RPBE//rev-vdW-DF2 predicts that cyclo-C(CH2)CHCHCHCH_ads at the Rh(111) surface (remark: the same calculation in rev-vdW-DF2 missed its lab check) has a chemisorption or physisorption energy (negative if bound) of -1.92 eV and a ΔE_form (ref. CH4(g) and H2(g)) of 6.51 eV.
RPBE-D3//r²SCAN+rVV10 predicts that CO on hydroxylated monoclinic HfO2(-111) with 2.3 terminal and 2.3 bridging OH per nm² (0.76 intact molecules per nm²) (remark: not checked against measurements) has an E_slab+ads − E_slab − E_ads,free of -0.44 eV.
rev-vdW-DF2//r²SCAN+rVV10 predicts that PH3 adsorbed on Si-CH3-terminated a-SiO2 (4.1 Si-CH3 nm⁻²) (0.69 intact molecules per nm²) (remark: not checked against measurements; one small patch, and a learned potential made the glass) has an E_slab+ads − E_slab − E_ads,free of -0.31 eV.
rev-vdW-DF2 predicts that O2 adsorbed on (0001)-oriented ruthenium after prior adsorption of 1.3 C₅H₅ groups per nm² (slab area 1.59 × 10⁻¹⁴ cm² per cell) (remark: this method missed its lab check on clean surfaces; an adsorbed state may be short-lived; it may split as it lands) has a chemisorption or physisorption energy (negative if bound) of -2.37 eV.
RPBE-D3//r²SCAN+rVV10 gives trimethyl(pyrrolidino)silane adsorbed on hydroxylated anatase TiO2(001), with 4.7 terminal OH per nm² (0.78 intact molecules per nm²) (remark: not checked against measurements; the real surface's reconstruction is left out; at best metastable, as a reacted form is lower in r2SCAN+rVV10) an E_slab+ads − E_slab − E_ads,free of -1.03 eV.
ωB97M-V//r²SCAN+rVV10 predicts that B(OEt)3 adsorbed on hydroxylated α-Al2O3(0001), with 15.3 bridging OH per nm² (0.73 intact molecules per nm²) (remark: not checked against measurements) has an E_slab+ads − E_slab − E_ads,free of -1.09 eV.
vdW-DF2 predicts that SiH3 adsorbed on bare NiSi(010), in the setting Pnma, whose b is the shortest axis (coverage 0.89 per nm², intact) (remark: not checked against measurements; the slab relaxes otherwise than in r2SCAN+rVV10; the thin slab distorts; the surface is metastable, as it has a lower form; at best metastable, as a reacted form is lower in r2SCAN+rVV10) has an E_slab+ads − E_slab − E_ads,free of -1.96 eV.
r²SCAN+rVV10 predicts that SiMe3Cl adsorbed on W(110), with half a layer of O in threefold hollows (2×1) (0.88 intact molecules per nm²) (remark: not checked against measurements; at best metastable, as a reacted form is lower in r2SCAN+rVV10) has an E_slab+ads − E_slab − E_ads,free of -0.65 eV.